Compound	System	Functional	Remark	XPS chemical shift ΔE_b of the Ga 2p level relative to its mean in the defect-free film [eV]
InGaZnO₄ in a low-density amorphous state at 5.24 g/cm³	Ga atom (neighbours O at 1.89, 1.89, 1.97 and 2.01 Å; H at 1.62 Å; nearest metal Zn at 2.93 Å; 1.62 Å from the defect) at interstitial H (charge -1; as H on metal; nearest metals Ga at 1.6 Å, Zn at 2.4 Å, Zn at 2.4 Å, Zn at 2.8 Å and In at 3.0 Å)	LAK ΔSCF on r2SCAN geometries	not checked against measurements; a learned potential made the glass; usually not the lowest form at this charge; without the cell's charged background, about 0.2 eV higher per unit of positive charge	-0.56